{"compound": "InNaTe5Zn3", "space_group": "P2_13", "method": "r2SCAN+rVV10, with faces that a learned potential relaxed and DFT didn't", "E_f (5 nm NP, from slabs relaxed by MLIP, not DFT) [eV per atom]": -0.499}
{"compound": "beta-cristobalite-like carbon dioxide", "method": "r2SCAN+rVV10", "dimensionless Fröhlich parameter α (electrons)": 1.53, "binding energy of the large electron polaron [meV]": 236.1, "electron large-polaron effective mass [m_e]": 1.326, "zero-frequency permittivity ε(0) used in polaron modelling": 6.1, "mean longitudinal optical phonon energy ħω_LO [meV]": 151}
{"compound": "MgSnS2", "space_group": "Pnma", "method": "evGW0", "calculated energy gap [eV]": 3.12}
{"compound": "rock-salt lead(II) selenide", "method": "HSE", "calculated energy gap [eV]": 0.75, "measured": "band gap = 0.28 eV (300 K)"}
{"compound": "Cu14H16Ni15Ti", "space_group": "P1", "method": "r²SCAN", "net spin moment [μB per atom]": 0.00}
{"compound": "As4GaGe3", "space_group": "P4_332", "method": "r2SCAN+rVV10", "formation energy [eV per atom]": -0.04}
{"compound": "magnesia", "space_group": "P6_3/mmc", "method": "r²SCAN", "density [g/cm³]": 3.57, "cohesive energy [eV per atom]": 5.18, "measured": "MgO (Fm-3m): cohesive energy = 998.5 kJ/mol (standard enthalpy of atomisation); MgO (periclase, cubic, Fm-3m): density = 3.6 g/cm³"}
{"compound": "CdO4Sr3", "space_group": "Pm-3m", "method": "HSE", "net spin moment [μB per atom]": 0.00}
{"compound": "HfRe2N6", "space_group": "C2/m", "method": "r2SCAN+rVV10", "formation energy [eV per atom]": -0.37}
{"compound": "GaLaO6SrZr", "space_group": "Pc", "method": "r²SCAN", "formation energy [eV per atom]": -3.25}
{"compound": "AgLiTe4Y2", "space_group": "P2_1", "system": "neutral Te vacancy", "method": "r2SCAN+rVV10", "change in net magnetic moment per vacancy [Bohr magnetons]": 0.00}
{"compound": "GePd5Te2", "space_group": "I4/mmm", "system": "(001) surface, slab: large", "method": "BEEF-vdW, on RPBE's structures", "BEEF-vdW hydrogen adsorption energy E_ads [eV]": 0.12}